* IrPtNi2GeSi3 (Pm), 1 + 1 superlattice: r2SCAN (remark: doubtful: it includes the strain energy of another functional's geometry) energy of formation -0.55 eV per atom